At the RPBE level, Al diffusion along the Σ11 (332)[1-10] symmetric tilt grain boundary in fcc Cu (remark: the same calculation in r2SCAN missed its lab check) shows an E$_{a}$ along [1$\bar{1}$0], with any defect formation energy included of 1.03 eV and an E$_{a}$ along [11$\bar{3}$], with any defect formation energy included of 1.35 eV.
According to LDA on r2SCAN+rVV10 geometries, an antipolar o-HfO$_{2}$ (010) film (Pbca, freestanding, 6 cation layers thick) (indexing cell 10.0 Å × 5.2 Å × 5.0 Å, HF uptake of 2 per 50 Å² per side) (remark: not checked against measurements) has a surface energy γ (mean of both faces, relative to the crystal and free HF at 0 K) of 0.15 J m-2, a formation energy relative to monoclinic P21/c bulk and gas-phase HF at 0 K of 69.2 meV per cation and a ΔE$_{bulk}$ of the parent phase relative to the m-phase (P21/c) of 28.9 meV per cation.
According to TASK, In_P near the Al$_{2}$O$_{3}$/In-terminated InP(001) interface (4.7 Å into the InP from interface 2, the lower cation-terminated (001) face of InP against Al2O3, at a site bonded to 4 In) (remark: one site in one model; includes a wider rearrangement of the stack; not converged with the cell's size; the same calculation in HSE06 missed its lab check) has an effective correlation energy U (negative for negative-U behavior), charge state +3 of 0.17 eV and an effective correlation energy U (negative for negative-U behavior), charge state +2 of 0.03 eV.
According to G0W0@ωB97X-D3(BJ)//ωB97X-D3(BJ), gaseous InH(OEt) (name: ethoxohydridoindium) (remark: not checked against measurements) has a binding energy of occupied level 7, counted from the highest, with levels of like energy grouped of 13.4 eV, a binding energy of occupied level 8, counted from the highest, with levels of like energy grouped of 14.3 eV, a binding energy of occupied level 9, counted from the highest, with levels of like energy grouped of 15.3 eV, a binding energy of occupied level 10, counted from the highest, with levels of like energy grouped of 15.9 eV, a binding energy of occupied level 11, counted from the highest, with levels of like energy grouped of 19.9 eV and a binding energy of occupied level 12, counted from the highest, with levels of like energy grouped of 23.5 eV.
According to DD-PBE0 on HSE06 geometries, the carbon-chlorine pair (C$_{Al}$–Cl$_{O}$) in alpha-Al$_{2}$O$_{3}$ [R$\bar{3}$c] (charge +1, spin 1/2, about C1 symmetry, nucleus: O with 1 C at 1.41 Å and 3 Al at 1.90 to 2.17 Å, 1.41 Å from the atom with the most spin) has a ¹⁷O hyperfine coupling (A$_{xx}$ + A$_{yy}$ + A$_{zz}$)/3 of -31.8 MHz, a ¹⁷O dipolar hyperfine coupling T (A∥ = a$_{iso}$ + 2T) of -11.6 MHz, an oxygen-17 quadrupole coupling constant (QCC) of -7.95 MHz and a Voronoi spin population of the atom of 0.057 electrons.
At the HSE06 hybrid DFT level, the arsenic-chlorine pair (As$_{Te}$–Cl$_{Te}$) in CdTe (most favourable atomic arrangement for each defect charge) (remark: not checked against measurements) shows a relaxation volume of the defect with charge 0 of -12.7 Å³, a (dE_f/dε_∥)_min over orientations, (001) biaxial strain, tension positive, q = 0 of 21 meV/%, an upper bound over defect orientations of the formation energy change per unit tensile biaxial strain in the (001) plane, defect charge 0 of 23 meV/%, a dE_f/dε for uniaxial stress ∥ [110] (ε > 0 in tension, q = 0, min. over orientations) of 0 meV/% and a maximum ∂E$_{form}$/∂ε over orientations, uniaxial tension along [110] with lateral relaxation, charge state 0 of 20 meV/%.
According to LC-ωPBE-D3(BJ)/SMD//B3LYP-D4, the reaction of the HF$_{2}$⁻ anion with ScF$_{2}$(H$_{2}$O)–OSc(OH)$_{2}$(H$_{2}$O) (model compound for Sc$_{2}$O$_{3}$) that cleaves the Sc–O linkage in water (microsolvated by 3 extra waters, 1 mol/L etchant, metal binds the entering ligand first) (remark: this method missed its lab check; includes the metal's uptake of water; the metal may hold too few waters; forms with a further bridge, which can be much lower, were left out) has a G(reactant complex) − G(separated reactants) at 25 °C of -85.3 kJ mol⁻¹, a first transition-state free energy referenced to the reactants at infinite separation (scandium–fluorine bond formation, 25 °C) of -53.0 kJ mol⁻¹, a free energy of intermediate 1 (bond not yet cleaved, new ligand other than water bound to the metal) at 25 °C with respect to the separated reactants of -113.6 kJ mol⁻¹, a G(TS2) − ΣG(isolated reactants) for the Sc–F bond-forming step at 25 °C of -86.8 kJ mol⁻¹, a free energy of intermediate 2, with the bond unbroken and a new non-aqua ligand on the metal centre, relative to the isolated reactants at 25 °C of -127.5 kJ mol⁻¹ and a free energy of the third transition state (2 hydrogen transfers) relative to the isolated reactants at 25 °C of -93.7 kJ mol⁻¹.
At the PBEsol ΔSCF on r2SCAN+rVV10 geometries level, an F atom (bonded to Al of the surface; one of 2 alike) of reacted F2 (split into 2 × F (on Al)) on bare Al(111) (coverage 0.91 per nm²) (remark: not checked against measurements; other products may be lower) shows a F 1s XPS BE shift (ref. F bonded to F in F$_{2}$ gas, adsorbate-free surface WF added) of -8.85 eV.
According to r2SCAN meta-GGA, MgZnO2 (Pmc21) with W on 6.25% of the Mg sites (1.3×10²¹ cm⁻³) (ordered alloy, periodic array of neutral dopants, at the undoped r2SCAN lattice, site symmetry m, no spin-orbit coupling) (remark: not checked against measurements; another form is close in energy, and other methods may prefer it) has a mean position of the minority-spin W d resonance in the conduction band with respect to the valence band top of 4.96 eV, an E − E$_{V}$ at the bottom of the minority-spin W d conduction-band level of 4.46 eV, a maximum energy of the minority-spin W d level within the conduction band above the VBM of 5.67 eV, a minority-spin W d-level occupancy in the CB of 0.0 % and a percentage of the minority-spin W d level in the conduction band residing on the W atom of 55 %.
At the rev-vdW-DF2//r2SCAN+rVV10 level, adsorption of TaCl$_{5}$ on fluorinated anatase TiO$_{2}$(101) bearing 5.2 terminal and 5.2 bridging F per nm² (0.86 intact molecules per nm²) (remark: not checked against measurements) shows a binding energy to the surface (negative if bound) of -0.46 eV.
According to HSE06 hybrid DFT, the calcium-zirconium pair (Ca$_{Y}$–Zr$_{Y}$) in C-type Y$_{2}$O$_{3}$ (charge +1, spin 1/2, on the Y site with 6 O at a mean 2.28 Å and the Y site with 6 O at a mean 2.28 Å, about C1 symmetry, nucleus: O with 3 Y at 2.24 to 2.29 Å and 1 Ca at 2.35 Å, 2.95 Å from the atom with the most spin) has a p-projected spin magnetization within the atom's PAW sphere of 0.022 electrons.
At the HSE06 on r2SCAN geometries level, a Ga atom (bonded to 4 O; 3.68 Å from the defect) at interstitial H (charge -1; as H on metal; nearest metals Zn at 1.7 Å, Zn at 1.7 Å, Ga at 2.6 Å, Ga at 3.0 Å and Zn at 3.4 Å) in amorphous Ga-Zn oxide (Ga:Zn = 1:1) (remark: such values missed their lab check; a learned potential made the glass; the structure isn't a minimum in HSE06; usually not the lowest form at this charge) shows a C_Q(⁷¹Ga) of -11.6 MHz.